{"compound": "Dy3Ni6Si2", "space_group": "Im-3m, #229", "method": "r²SCAN", "shear modulus [GPa]": 75, "Young's modulus [GPa]": 190}
{"compound": "Sc10C3O8", "space_group": "P-1, #2", "method": "r²SCAN", "shear modulus [GPa]": 118, "Young's modulus [GPa]": 285}
{"compound": "Pt8AlSnGe6", "space_group": "Pm, #6", "method": "r²SCAN", "shear modulus [GPa]": 61, "Young's modulus [GPa]": 161}
{"compound": "Ca7MoO7", "space_group": "P4/nmm, #129", "method": "r²SCAN", "shear modulus [GPa]": 82, "Young's modulus [GPa]": 200}
{"compound": "Ge3SiO", "space_group": "P3, #143", "method": "r²SCAN", "shear modulus [GPa]": 52, "Young's modulus [GPa]": 124}
{"compound": "LaMoO5", "space_group": "P-1", "method": "r2SCAN+U", "shear modulus [GPa]": 26, "Young's modulus [GPa]": 69}
{"compound": "CsTa10Nb4W12S4", "space_group": "P4/mmm, #123", "method": "r²SCAN", "shear modulus [GPa]": 51, "Young's modulus [GPa]": 134}
{"compound": "Cs5Cd4As2Te2I3", "space_group": "Pmmm, #47", "method": "r2SCAN+rVV10", "shear modulus [GPa]": 12, "Young's modulus [GPa]": 29}
{"compound": "Ba4Ni3Cr(P2O7)4", "space_group": "P1, #1", "method": "r2SCAN+U", "shear modulus [GPa]": 26, "Young's modulus [GPa]": 67}
{"compound": "CaNiO2", "space_group": "R-3m", "method": "r2SCAN+U", "shear modulus [GPa]": 88, "Young's modulus [GPa]": 223}
{"compound": "BaIrSi", "space_group": "P2_13, #198", "method": "r²SCAN", "shear modulus [GPa]": 20, "Young's modulus [GPa]": 56}
{"compound": "Rb3Zr2I7", "space_group": "C2/c, #15", "method": "PBEsol", "shear modulus [GPa]": 8, "Young's modulus [GPa]": 19}